Task: estimate the r2SCAN+U result for delafossite AgFeO2 in R-3m.
Answer: V_zz(Ag) -17.9 ×10²¹ V/m², asymmetry parameter of the electric field gradient at Ag 0.00, V_zz(Fe) 3.45 ×10²¹ V/m², asymmetry parameter of the electric field gradient at Fe 0.02, V_zz(O) 4.13 ×10²¹ V/m² and asymmetry parameter of the electric field gradient at O 0.02

Task: estimate the r²SCAN result for KNa2HfF8 in P2/m.
Answer: energy above hull (E_hull) 50 meV atom⁻¹, E_coh 4.59 eV atom⁻¹, volumetric mass density 3.73 g/cm^3 and spin-orbit-corrected formation energy per atom -3.222 eV atom⁻¹

Q: What does r²SCAN give for Mg2 Rh1 Si2 in P4/mbm, No. 127?
A: The imaginary part of the interband dielectric function at 0.5 eV is 11, the imaginary part of the interband dielectric function at 0.75 eV is 5.5, the imaginary part of the interband dielectric function at 1 eV is 5.8, the imaginary part of the interband dielectric function at 1.25 eV is 8.6, the imaginary part of the interband dielectric function at 1.5 eV is 17 and the imaginary part of the interband dielectric function at 2 eV is 16.

Task: estimate the r²SCAN result for Ca3 P2 Pd1 in Pnma, No. 62.
Answer: single-crystal elastic constant C44 38.0 GPa, single-crystal elastic constant C55 29.7 GPa and single-crystal elastic constant C66 36.0 GPa

Q: What does r2SCAN + spin-orbit coupling give for Cs1 H4 N1 O1 in P2_1/c, No. 14?
A: The valence-band spin splitting is 0.00 meV, the valence-band spin-splitting coefficient α is 0.00 eV Å, the spin-splitting energy ΔE (CB) is 0.00 meV and the SOC-induced spin-splitting parameter α (conduction band) is 0.00 eV Å.

Q: What does r2SCAN shifted to the HSE06 gap give for KCaPO4 in Pnma?
A: The n_∞ is 1.65, the high-frequency dielectric constant is 2.72, the real refractive index (589 nm) is 1.66, the birefringence in the long-wavelength limit is 0.016, the refractive-index anisotropy at 589 nm is 0.016 and the Abbe number V_d is 74.

Q: What does r²SCAN give for Rb2AgHg in P21/m?
A: The real permittivity ε′ at 633 nm is 1.8 and the imaginary part of the relative permittivity at 633 nm is 9.9.

Q: What does r²SCAN give for Pt1 Zr1 in Pm-3m, No. 221?
A: The absorption cross section per unit volume of a small sphere in water from 400 to 700 nm is 30 μm²/μm³ and the absorption cross section per unit volume of a small sphere in water from 700 to 1350 nm is 3.9 μm²/μm³.

Q: What does HSE give for F6 K2 Pd1 Rb1 in P2_1/c, No. 14?
A: The calculated E_g^dir is 2.85 eV.

Task: estimate the r²SCAN result for Ti2 V1 Zn2 in C2/m, No. 12.
Answer: V/N 15.2 Å³ per atom

Task: estimate the r2SCAN+rVV10 shifted to the HSE06 gap result for NH4AsO2 in P21/c.
Answer: n(589 nm) at 38° from c 1.73, RI at 589 nm (vibration direction 35° from a) 1.84 and n (E ∥ b, λ = 589 nm) 1.85

Q: What does r²SCAN give for Cr1 Ru1 V4 in Cmmm, No. 65?
A: The V_zz(Cr) is -1.87 ×10²¹ V/m², the asymmetry parameter of the electric field gradient at Cr is 0.22, the unsigned quadrupole coupling constant (QCC) of Cr is 6.79 MHz, the maximum chromium nuclear quadrupole resonance (NQR) frequency is 3.42 MHz, the V_zz(Ru) is -1.15 ×10²¹ V/m² and the asymmetry parameter of the electric field gradient at Ru is 0.99.